formula & symmetry & system & theory & result \\
\hline
MoPt2-type VPt$_2$ & - & -1.5% (010) biaxial strain & PET-OMAD-S (machine-learned potential) & E(ε) − E(0) 6.561 meV atom⁻¹; mean in-plane stress σ$_∥$ (positive = tensile) -5.087 GPa \\
Ni$_2$Co$_3$Pd & P$\bar{6}$m2 & -0.5% (11$\bar{2}$0) biaxial strain & GGA-PBEsol & density of states within about 0.2 eV of the Fermi energy 1.032 states/eV per atom; spin polarization near the Fermi level -68.76 %; max. atomic spin moment m$_s$ 1.804 μB; E(ε) − E(0) 0.714 meV atom⁻¹; mean in-plane stress σ$_∥$ (positive = tensile) -2.052 GPa \\